{"compound": "TiZrTaS₆", "space_group": "P3m1", "method": "LDA", "D(E) averaged from about 0.2 eV below to about 0.2 eV above E_F [states/eV per atom]": 0.346}
{"compound": "Cs₂KRbPt₂C₄", "space_group": "Cm", "method": "vdW-DF3-opt1", "calculated direct band gap [eV]": 1.203}
{"compound": "Ga₃B₂NP₄", "space_group": "R3m", "method": "PET-MAD-S 1.6 (machine-learned potential)", "atomic volume [Å3/atom]": 14.8}
{"compound": "Ca₂MnAg₃Ge₄", "space_group": "C222", "method": "PBEsol", "net magnetic moment μ [μ_B/atom]": 0.28}